compound & symmetry & case & theory & remark & result \\
\hline
hydroxylated (101) surface of α-cristobalite SiO2, 4.9 OH nm⁻², all single silanols & - & reaction O-SiH2I* + H2O → O-SiH2(OH)* + HI (co-reactant's ligand exchange; following O-H* + SiH2I2 → O-SiH2I* + HI; the grafted Si is bonded to one O of the surface), 1.63 nm² supercell & ωB97M-V//r2SCAN+rVV10 & r2SCAN+rVV10 missed its lab check on barriers; the saddle covers only part of the step & activation energy from the adsorbed state 0.61 eV; saddle-point energy relative to the separated reactants -0.06 eV; reverse activation energy from an intermediate 0.66 eV \\
unmodified ruthenium (0001) & - & ordered monolayer of the thiol C12H23F3S (R-SH → RS* + ½ H2, R = 12,12,12-trifluorododecyl), 1-molecule cell, 3.17 molecules/nm² & rev-vdW-DF2 & not checked against measurements & reaction energy per molecule relative to the uncoated surface and gas-phase molecules (negative = favorable) -3.20 eV; SAM formation energy per area vs the unfunctionalized surface and gas-phase precursor (favorable when negative) -10.2 eV/nm²; WF of the uncoated surface 5.34 eV \\
bare TiN(100) & - & reaction [C5H4N]* + Ru(chd)(CO)3 → [C5H4N]Ru(chd)(CO)2* + CO (Ru(chd)(CO)3 = tricarbonyl(1,3-cyclohexadiene)ruthenium) at a full inhibitor layer of pyridine (bound by pyridine → C5H4N* + ½ H2; 4.5 per nm²), 1.78 nm² cell & r2SCAN+rVV10 & not checked against measurements; from a constrained structure, not a true saddle; its electronic state is in doubt & activation barrier from the adsorbed state 6.53 eV \\
the gas-phase dissociation BeH2 → BeH + H & - & - & B2GP-PLYP-D3(BJ)//ωB97X-D3(BJ) & not checked against measurements & bond strength (BDE, 0 K) 3.87 eV \\
reduced-density amorphous InGaZnO4 (ρ = 5.24 g cm⁻³) & - & O atom (bonded to 1 In, 1 Ga and 1 Zn; 2.41 Å from the defect) at an O vacancy holding one H (charge -1; as H on metal; the missing O was bonded to 1 In and 2 Zn; nearest metals In at 1.7 Å, Zn at 1.8 Å, Zn at 1.9 Å, Zn at 2.5 Å and Zn at 3.2 Å) & HSE06 on r2SCAN geometries & such values missed their lab check; a learned potential made the glass; metals trap two of the electrons, and in HSE06 such forms are almost never as stable as charge +1 & nuclear quadrupole coupling constant C_Q of ¹⁷O 5.03 MHz \\
the gas-phase dissociative ionization e⁻ + GaCl2(OSiMe3) → GaCl2 + OSiMe3⁺ (rearranged) + 2 e⁻ & - & - & r2SCAN-D4//ωB97X-D3(BJ) & not checked against measurements & 0 K thermochemical threshold energy 10.35 eV \\
Mo(110) (clean surface) & - & C atom (in C2H5; bonded to 3 H and C, and to Mo of the surface; one of 2 alike) of the adsorbed product of the step ZnEt* → Zn* + Et* (earlier: ZnEt2 dissociates at its bond to Et), 0.89 nm⁻² coverage & r2SCAN on r2SCAN+rVV10 geometries & the product may have lower forms & ground-state q_Bader(C) -0.04 e; Bader charge of C with the core hole (hole charge included) -1.12 e; ΔN_Bader of the adsorbate (core-hole state minus ground state, overestimates charge transfer) 0.62; range (max − min) of C 1s shifts over like atoms in the initial-state approximation 0.13 eV \\
InAl7N8 & Cm & W on In's site, an ordered alloy & DD-RSH-CAM & - & free-to-bound emission linewidth at 300 K (hole capture in charge state +1) 0.62 eV \\
gaseous FeCpEt(CO)⁺ & - & doublet, cation of: carbonyl(cyclopentadienyl)(ethyl)iron & ωB97X-D3(BJ) & - & Hirshfeld ρ_spin(C₂H₅) -0.05; Hirshfeld spin population on the carbonyl ligand 0.01 \\
monoclinic HfO2 & - & interstitial O, spin magnetic moments of 0 and 1 μB in charge states +2 and +1, respectively & HISS & a lower electronic state was found; the carrier changes its orbital on the way; the host also self-traps holes; such barriers missed their lab check, and real ones can be far lower & classical hole capture barrier at charge +1 from the configuration coordinate diagram 0.20 eV \\
isolated Ca atom on suspended pristine single-layer h-BN & - & - & r2SCAN+rVV10 & this method missed its lab check & binding strength at the deepest site, measured from the isolated atom (positive if bound) 0.19 eV; ETS − E_free atom for penetration through the sheet 7.54 eV; ΔE at the most stable site vs. bulk Ca 2.04 eV; transition-state energy for passing through the sheet, relative to bulk Ca 9.77 eV \\
gas-phase reaction AsH2(tBu) + H2O → AsH(tBu)(OH) + H2 & - & - & transition-state theory on ωB97M-V//PBE0-D3(BJ) & not checked against measurements; the barrier from the reactants' complex may be much higher & log10(k_obs/s⁻¹) under pseudo-first-order conditions, 100 Pa co-reactant, 200 °C -23.0; log10(k_obs/s⁻¹) under pseudo-first-order conditions, 100 Pa co-reactant, 300 °C -18.6; log10(k_obs/s⁻¹) under pseudo-first-order conditions, 100 Pa co-reactant, 400 °C -15.5 \\